Simulation summary

Formula & Method & Remark & Base-10 logarithm of the doping limit per cm³ \\
\hline
germanium (dopant: gallium, concentration: 10^20.48 atoms/cm³, growth temperature: 900 °C) & our DFT code (r²SCAN) & in holes, at the solubility limit & 20.94 \\
SnO, doped with 10^19.8 cm⁻³ Ga, grown at 400 °C with anion share 1 and 10^−3 bar of hydrogen & VASP (PBEsol with hybrid band edges) & hydrogen from H2 or its compound with the anion, whichever gives it the lower chemical potential; in holes, at the solubility limit & 16.19 \\